compound, space group, functional, formation energy [eV atom⁻¹]
H2ScBr5, P1, HSE06+D3(BJ), -1.22